DFT results

1. a-HfO2 (6.7 OH/nm²) bearing O-MoO2Br* from O-H* + MoO2Br2 → O-MoO2Br* + HBr, reaction MoO2Br* + H2 → MoHO2* + HBr, at a gas pressure of 10 Pa, in a 1.19 nm² simulation cell: transition-state theory on optB88-vdW//r2SCAN+rVV10 (remark: not checked against measurements; one patch of a glass that a learned potential made) base-10 logarithm of the per-site net rate in s⁻¹ at 150 °C, assuming no competing reactions -11.7, base-10 logarithm of the per-site net rate in s⁻¹ at 250 °C, assuming no competing reactions -8.6, base-10 logarithm of the per-site net rate in s⁻¹ at 350 °C, assuming no competing reactions -6.7, base-10 logarithm of the per-site net rate in s⁻¹ at 450 °C, assuming no competing reactions -5.4
2. methylated a-SiO2 representing SiOCH, with surface densities of 2.8 nm⁻² for Si-CH3 and 1.4 nm⁻² for OH, reaction Ru(acac)2(CO)2 → Ru(acac)2(CO)* + CO (Ru(acac)2(CO)2 = bis(acetylacetonato)dicarbonylruthenium) at a full inhibitor layer of acetic acid (bound by AcOH + OH* → C2H3O2* + H2O; 0.7 per nm²), A = 1.45 nm² per cell: r2SCAN+rVV10 (remark: one patch of a glass that a learned potential made; the slab may have a lower form) q_Bader of the reacting O atom at the transition state -1.67 e, q_Bader of the reacting Ru atom at the transition state 1.40 e, q_Bader of the reacting C atom at the transition state 1.22 e
3. bare Ru(0001), reaction Ru(tmm)(CO)3 → C7H5O3Ru* + H* (by C-H scission; Ru(tmm)(CO)3 = tricarbonyl(trimethylenemethane)ruthenium) at a full inhibitor layer of 1,3-dimethylimidazol-2-ylidene (bound by IMe → C5H7N2* + ½ H2; 3.8 per nm²), less one molecule per cell,, 1.57 nm² cell, gas at 10 Pa: transition-state theory on rev-vdW-DF2//r2SCAN+rVV10 (remark: not checked against measurements; the top may be a constrained point on the way into the layer; with estimated vibrations) Arrhenius activation energy of the reaction from the adsorbed state at 250 °C 0.65 eV, log10 k_fwd (k_fwd in s⁻¹, adsorbed reactant) at 250 °C 6.2, log10(k_rev/s⁻¹) at 250 °C 5.5, decadic logarithm of the reaction probability per incident molecule at 250 °C -5.7
4. bare TiN(100), reaction [C4H7O]* + HfCl4 → Cl* + [C4H7O]HfCl3* at a full inhibitor layer of butanal (bound by butanal → C4H7O* + ½ H2; 5.6 per nm²), less one molecule per cell,, 1.78 nm² cell, gas at 10 Pa: transition-state theory on r2SCAN+rVV10 (remark: not checked against measurements; from a constrained structure, not a true saddle; in the adsorbed product the ligand only bridges to the surface; the rate leaves out the wait in a deeper state, so may be far too fast; the top may be a constrained point on the way into the layer; the top of the way in, as none of the reaction's own was located; with estimated vibrations) log10(k_rev/s⁻¹) at 250 °C -4.3
5. Cu(100) with a c(2×2) Cl overlayer at half-monolayer coverage in fourfold hollows, Mo(CO)6 adsorbed, A = 1.01 nm² per cell: r2SCAN+rVV10 (remark: not checked against measurements) non-dissociative adsorption energy (negative if bound) -0.41 eV
6. bare W(110), Mo(CO)6 adsorbed on a full inhibitor layer of benzenethiol (bound by PhSH → C6H5S* + ½ H2; 2.0 per nm²), less one molecule per cell,, 1.48 nm² cell, gas at 10 Pa: transition-state theory on r2SCAN+rVV10 (remark: not checked against measurements; the adsorbed molecule has taken so much charge that it has all but reacted; with estimated vibrations) log10(θ) at adsorption-desorption equilibrium for the intact molecule, 250 °C, reactions ignored 0.0